{"compound": "amorphous In-Ga oxide (In:Ga = 1:1)", "system": "O atom (bonded to 1 In and 2 Ga; 2.57 Å from the defect) at interstitial H (charge -1; as a hydroxyl; nearest metals Ga at 2.3 Å, Ga at 2.5 Å, In at 2.5 Å, In at 3.2 Å and In at 3.2 Å)", "method": "r²SCAN", "remark": "such values missed their lab check; a learned potential made the glass; metals trap two of the electrons, and in HSE06 such forms are almost never as stable as charge +1; includes a lasting rearrangement of the glass", "¹⁷O QCC (C_Q) [MHz]": 4.89, "EFG tensor asymmetry": 0.56}
{"compound": "indium zinc oxide (amorphous, 2 In per 1 Zn)", "system": "O atom (bonded to 2 In and 2 Zn; 3.35 Å from the defect) at an O vacancy (charge +2; the missing O was bonded to 3 In and 1 Zn; nearest metals In at 2.0 Å, Zn at 2.4 Å, In at 2.5 Å, In at 2.6 Å and Zn at 3.2 Å)", "method": "HSE06 on r²SCAN geometries", "remark": "such values missed their lab check; a learned potential made the glass", "¹⁷O QCC (C_Q) [MHz]": 2.67}
{"compound": "gallium zinc oxide (amorphous, 1 Ga per 1 Zn)", "system": "O atom (bonded to 1 Ga and 3 Zn; 2.95 Å from the defect) at an O vacancy holding two H (charge +2; as one H on metal and a hydroxyl; the missing O was bonded to 2 Ga and 1 Zn; nearest metals Ga at 1.8 Å, Zn at 2.2 Å, Ga at 2.9 Å, Zn at 3.1 Å and Ga at 3.2 Å)", "method": "LAK on r²SCAN geometries", "remark": "such values missed their lab check; a learned potential made the glass", "¹⁷O QCC (C_Q) [MHz]": -1.94}
{"compound": "amorphous In-Ga-Zn oxide (In:Ga:Zn = 2:1:1)", "system": "O atom (bonded to 1 In and 2 Ga; 3.51 Å from the defect) at an O vacancy with one H 2.3 Å away (charge -1; as H on metal; the missing O was bonded to 1 In and 2 Ga; the metals nearest to the vacant site are Ga at 1.7 Å, In at 1.7 Å, Ga at 2.2 Å, Zn at 3.2 Å and In at 3.2 Å)", "method": "LAK on r²SCAN geometries", "remark": "such values missed their lab check; a learned potential made the glass; it may ionize in a larger cell; metals trap two of the electrons, and in HSE06 such forms are almost never as stable as charge +1", "¹⁷O QCC (C_Q) [MHz]": 4.52}